DFT results

[MACE-MPA-0 (machine-learned potential)] HfMn4As2 (P42/mnm): lowest optical phonon at the zone centre (negative if imaginary) = 53.78 cm⁻¹